DFT results

Compound; Symmetry; Case; Method; Remark; Result
β-Si₃N₄(0001) with 6.0 NH₂/nm² and 6.0 NH/nm²; -; "band of the bend of NH bonded to Ru and Si (mixed with the bend of CH bonded to two C and Ru; the higher in wavenumber of 2 such; one mode per cell) at the reacting site after the step N-H* + RuCp2 → N-Ru(C5H5)* + CpH, 1.5 nm² cell"; HSE06-D3(BJ); "such values missed their lab check in r2SCAN+rVV10; the product may have lower forms"; harmonic vibrational wavenumber ν̃ 1045 cm^-1
(101)-oriented alpha-cristobalite SiO₂ with 4.9 Q3 Si-OH surface sites per nm²; -; "band of the O-H stretch of hydrogen-bonded OH bonded to Si (mixed with the O-H stretch of hydrogen-bonded OH bonded to Ge; the lower in wavenumber of 2 such; one mode per cell) at the reacting site before the step Ge-O-H* + HfCl4 → Ge-O-HfCl3* + HCl (earlier: GeCl4 binds at O-H and loses Cl as HCl, then H2O replaces the grafted group's Cl with OH, releasing HCl (three times)), 1.6 nm² cell"; DFT (PBEsol); such values missed their lab check in r2SCAN+rVV10; harmonic vibrational wavenumber ν̃ 3119 cm^-1
amorphous InGaZnO4 with 6.9 OH per nm²; -; band of the symmetric C-H stretch of CH3 bonded to Al (2 modes per cell) at the reacting site before the step O-H* + O-AlMe2* → (O)2AlMe* + CH4 (earlier: AlMe3 monomer binds at O-H and loses Me as CH4), 1.2 nm² cell; r2SCAN+rVV10; "such values missed their lab check in r2SCAN+rVV10; one small patch, and a learned potential made the glass; noisy force constants"; "harmonic band position averaged over modes with intensities as weights 2979 cm^-1; ν_anh (Morse estimate) 2850 cm^-1; harmonic wavenumber ν̃ of the deuterated analogue (D instead of H) 2140 cm^-1"
pristine Mo(110); -; "band of the C-H stretch of CH2 bonded to three Mo (the lower in wavenumber of 2 such; one mode per cell) at the reacting site after the step Me* → CH2* + H* (earlier: Me is adsorbed alone), 1.1 nm² cell"; DFT (PBEsol); "such values missed their lab check in r2SCAN+rVV10; the product may have lower forms"; harmonic vibrational wavenumber ν̃ 2326 cm^-1
Ru(0001) with 0.25 ML of O in hcp hollows, (2×2); -; band of the antisymmetric C-H stretch of CH3 bonded to Pt (4 modes per cell) at the reacting site after the step Pt(MeCp)Me3 → Pt(MeCp)Me2* + Me*, 1.0 nm² cell; rev-vdW-DF2; "such values missed their lab check in r2SCAN+rVV10; the product may have lower forms"; harmonic band position averaged over modes with intensities as weights 3017 cm^-1
HZO; Pc; N_O–Mg_Hf complex, polar orthorhombic phase, Hf and Zr in alternate (001) planes, charge -1, at a 3-fold site of O, C1 symmetry, local vibrational mode: the only one, mainly a stretch of O-N; RPBE at r2SCAN's lattice; "its lab check passed, but had no case like this; may lie within the host's longitudinal optical band"; ω_harm 788 cm^-1
clean (-111) facet of m-HfO₂; -; "band of the antisymmetric Hf-O stretch of O bonded to three Hf and Mo (mixed with the Hf-F stretch of F bonded to Hf and Mo; one mode per cell) at the reacting site after the step MoF6 → MoF5* + F*, 1.3 nm² cell"; r2SCAN+rVV10; "such values missed their lab check in r2SCAN+rVV10; other bonds also changed, which the equation doesn't show; the product may have lower forms; less sure, as it couples to atoms that were held"; harmonic vibrational wavenumber ν̃ 559 cm^-1
hafnon (hafnium silicate); -; P_Si–N_O complex, charge 0, Cs symmetry, local vibrational mode: the highest of 2, mainly a stretch of P-N; RPBE at r2SCAN's lattice; its lab check passed, but had no case like this; ω_harm 1198 cm^-1
AlN(10-10), with one OH on each top Al and one H on each top N; -; gain peak (mostly the bend of OH bonded to Al and Hf) in the infrared difference spectrum (after less before, reacting groups only, field normal to the surface, 20 cm-1 line width) of the step O-H* + Hf(NMe2)4 → O-Hf(NMe2)3* + HNMe2, 0.9 nm² cell; r2SCAN+rVV10; "noisy force constants; the product may have lower forms"; harmonic vibrational wavenumber ν̃ 1043 cm^-1
OH-terminated 4H-SiC(0001) (one OH per surface Si atom); -; "band of the umbrella of CH3 bonded to N (mixed with the antisymmetric deformation of CH3 bonded to N; 6 modes per cell) at the reacting site after the step O-H* + Hf(NMe2)4 → O-Hf(NMe2)3* + HNMe2, 1.0 nm² cell"; r2SCAN+rVV10; "an idealized termination; the product may have lower forms"; "harmonic band position averaged over modes with intensities as weights 1442 cm^-1; harmonic wavenumber ν̃ of the deuterated analogue (D instead of H) 1076 cm^-1"
hexagonal lanthanum oxide; -; Si_La–Al_La complex, charge -1, C1 symmetry, local vibrational mode: the 6th highest of 7, mainly a stretch of O-Al; r2SCAN meta-GGA; "its lab check passed, but had no case like this; the structure may be metastable in r2SCAN"; "ω_harm 609 cm^-1; ω_harm (¹⁶O→¹⁸O, one O at 1.82 Å from defect Al) 597 cm^-1"
zinc-blende indium phosphide; -; P_In–Cd_In complex, charge +1, Cs symmetry, local vibrational mode: the 3rd highest of 9 found about its light atoms; r2SCAN meta-GGA; further local modes may be missing; "ω_harm 375 cm^-1; vibrational wavenumber in the harmonic approximation using a cell with 64 sites and a single k point 375 cm^-1"
rutile GeO2; P42/mnm; vacancy of O next to interstitial H, charge +1, C2v symmetry, local vibrational mode: the highest of 3; r2SCAN meta-GGA; the H fills the vacancy; "ω_harm 1302 cm^-1; harmonic LVM frequency ω after D-for-H substitution at the defect 955 cm^-1"
pristine Rh(111); -; "band of the C-H stretch of CH2 bonded to C and two Rh (mixed with the C-H stretch of CH3 bonded to C; the higher in wavenumber of 2 such; one mode per cell) at the reacting site before the step Et* + H* → C2H6 (earlier: C2H6 dissociates at a bond to H), 1.0 nm² cell"; rev-vdW-DF2; such values missed their lab check in r2SCAN+rVV10; harmonic vibrational wavenumber ν̃ 2934 cm^-1
otherwise hydrogen-terminated Ge(110) surface; -; band of the Ge-H stretch of GeH bonded to three Ge (2 modes per cell) at the reacting site after the step B2H6(g) → BH3* + BH3(g) (at two bonded surface atoms (bare Ge and bare Ge)), 1.4 nm² cell; rev-vdW-DF2; the product may have lower forms; harmonic band position averaged over modes with intensities as weights 1952 cm^-1
tetragonal rutile tin dioxide; -; N_O–In_Sn complex, charge +4, C1 symmetry, local vibrational mode: the 3rd highest of 4; RPBE at r2SCAN's lattice; "its lab check passed, but had no case like this; may lie within the host's longitudinal optical band"; ω_harm 799 cm^-1